compound	space group	system	theory	remark	defect formation enthalpy ΔHf [eV]
Ge1 Mg2 N4 Si1	Pc	neutral vacant nitrogen site (site 3 of 4), pure-element reservoirs, 32-atom supercell	revTPSS	doubtful: it includes the strain energy of another functional's geometry	3.95
rutile vanadium dioxide	P4_2/mnm	neutral vacant vanadium site, 24-atom simulation cell, O-rich chemical potentials	LDA	-	-2.93
Re2C	P63/mmc	neutral O interstitial, 24-atom cell, C-rich	PBEsol	-	3.06
Ge7Si	Pmm2	neutral Ge vacancy (site 4 of 5), under +3% of biaxial strain in the (100) plane ({110} on the underlying cubic axes), 32-atom cell, Si-rich	SCAN	doubtful: it includes the strain energy of another functional's geometry	3.73
Mo4S3Se4Te	P3m1	neutral S vacancy (site 1 of 3), 36-atom cell, from the pure elements	rev-vdW-DF2	-	3.43
ordered NiP0.5As0.5	C2/m	neutral vacant arsenic site, pure-element reservoirs, 32-atom supercell	PBEsol	-	1.00
B4 Ge1 Li1	Pmmm	neutral vacant boron site (site 1 of 2), pure-element reservoirs, 24-atom supercell	AM05	doubtful: it includes the strain energy of another functional's geometry	1.19
ordered Sc0.5Al0.5N	R-3m	neutral interstitial nitrogen, pure-element reservoirs, 32-atom supercell	PBEsol	doubtful: it includes the strain energy of another functional's geometry	3.35
Cd5 S2 Te8 Zn5	P1	neutral vacant cadmium site (site 4 of 5), pure-element reservoirs, 40-atom supercell	PET-OMAD-S (machine-learned potential)	-	1.90
Hf1 O6 Pb2 Ti1	P4mm	neutral vacant oxygen site (next to 2 Hf), pure-element reservoirs, 30-atom supercell	SevenNet-l3i5 (machine-learned potential)	-	5.44
ordered Zr0.5Ti0.5C	P4/mmm	neutral vacant carbon site (next to 2 Ti and 4 Zr), pure-element reservoirs, 32-atom supercell	PBE	-	0.84
Bi3 Ge1 Sb1 Se7	P3m1	neutral antimony-on-selenium antisite (site 5 of 7), pure-element reservoirs, 36-atom supercell	LDA	doubtful: it includes the strain energy of another functional's geometry	1.55
C1 Ge3 Si4	Amm2	neutral carbon-on-silicon antisite (next to 4 Ge), pure-element reservoirs, 32-atom supercell	PBEsol	-	1.03
Ba2SrO3	P-3m1	neutral Cu interstitial, 24-atom cell, from the pure elements	vdW-DF-C09	doubtful: it includes the strain energy of another functional's geometry	3.69
Ge5 Si1	P6_3mc	neutral vacant germanium site (site 5 of 5), 48-atom simulation cell, Ge-rich chemical potentials	PBEsol	doubtful: it includes the strain energy of another functional's geometry	2.46
C5 Hf6	C2/m	neutral hydrogen interstitial defect, 33-atom simulation cell, C-rich chemical potentials	r2SCAN	-	-0.70